Calculated properties

r²SCAN predicts that Zr9Li17N17 (space group No. 8) has a crystallographic density Dx of 4.29 g/cm3, a signed distance to the hull of all other phases (positive above) of 39 meV per atom and an E_coh per atom of 4.98 eV/atom.